DFT results

* Mo₃WSe₂Te₆ (space group Pmm2): PET-OMat-S (machine-learned potential) (remark: doubtful: it includes the strain energy of another functional's geometry) alloy formation enthalpy from the Pmm2 parent compounds Mo₂SeTe₃ and W₂SeTe₃ 3.917 meV/atom